First-principles data

Ga₃Al₃PAs₅ [P1], substitutional silicon impurity at the arsenic site (Si_{As}) (site 2 of 5), 1 in 10 by AM05 (remark: doubtful: it includes the strain energy of another functional's geometry) => substitution energy 1.85 eV
Si₁₁C [P3m1], substitutional germanium impurity at the carbon site (Ge_{C}), 1 in 4 by AM05 (remark: doubtful: it includes the strain energy of another functional's geometry) => substitution energy -2.80 eV
Ba₂Pd₃As₃ [Immm], substitutional strontium impurity at the barium site (Sr_{Ba}) (next to 8 As and 6 Pd), 1 in 8 by DFT-PBEsol => substitution energy -0.02 eV
ordered SrRhGe₀.₅Si₀.₅ [P4mm], substitutional europium impurity at the strontium site (Eu_{Sr}) (next to 4 Rh and 4 Si), 1 in 8 by SevenNet-0 (machine-learned potential) (remark: doubtful: it relaxed to a cell whose proportions differ from the given one's by over 8%) => substitution energy -0.19 eV
YPdGa₂ [Cmcm], substitutional germanium impurity at the gallium site (Ge_{Ga}), 1 in 16 by DFT-r2SCAN => substitution energy 0.00 eV
Ta3AlC2 [P63/mmc], In substituting for Ta (3-fold site), 1 in 24 by OFR2 (remark: doubtful: it includes the strain energy of another functional's geometry) => substitution energy 3.80 eV
MoPtNi₂ [Pnma], substitutional aluminum impurity at the platinum site (Al_{Pt}), 1 in 8 by r²SCAN+SOC (remark: doubtful: it includes the strain energy of another functional's geometry) => substitution energy 0.12 eV
TaCo₂Cu [P4/mmm], substitutional scandium impurity at the tantalum site (Sc_{Ta}), 1 in 8 by r²SCAN+SOC => substitution energy -0.16 eV
FeCo₂PtNi₄ [Pmmm], substitutional manganese impurity at the iron site (Mn_{Fe}), 1 in 4 by SevenNet-0 (machine-learned potential) => substitution energy -0.13 eV
Ca₂ZnTeO₆ [R3], substitutional antimony impurity at the calcium site (Sb_{Ca}) (site 1 of 2), 1 in 6 by DFT-HSE06 (remark: doubtful: it includes the strain energy of another functional's geometry) => substitution energy 6.63 eV
Cd₃STe₂ [Imm2], substitutional phosphorus impurity at the sulfur site (P_{S}), 1 in 5 by SevenNet-0 (machine-learned potential) => substitution energy 1.27 eV
MnFe₂Ni₂ [R3̄m], substitutional ruthenium impurity at the iron site (Ru_{Fe}), 1 in 14 by SevenNet-l3i5 (machine-learned potential) => substitution energy 0.80 eV
BaMgGa [P4/nmm], substitutional indium impurity at the magnesium site (In_{Mg}), 1 in 8 by DFT-HSE06 (remark: doubtful: it includes the strain energy of another functional's geometry) => substitution energy -0.68 eV
PtNiCu2 [I4/mmm], Zn substituting for Ni, 1 in 8 by DFT-r2SCAN => substitution energy -1.09 eV
Mg₃Co₄Si₄ [I4̄3m], substitutional zinc impurity at the magnesium site (Zn_{Mg}), 1 in 12 by MACE-MPA-0 (machine-learned potential) => substitution energy 0.71 eV
hexagonal mercuric oxide, substitutional manganese impurity at the mercury site (Mn_{Hg}), 1 in 12 by r²SCAN+rVV10 (remark: doubtful) => substitution energy -2.56 eV